With LDA+U, we obtain for W2TiVO8 (Immm, No. 71) ((001)-plane biaxial strain: +1.2%) (remark: not the ground state) a density of states within about 0.4 eV of the Fermi level of 0.264 states/eV per atom, a spin polarisation near the Fermi level of 3.83 % and a largest spin moment on one atom of 1.963 μB.
With PBEsol, we obtain for Ta3Nb3C2N4 (Pm, No. 6) ((010)-plane biaxial strain: -1.5%) a density of states within about 0.4 eV of the Fermi level of 0.234 states/eV per atom.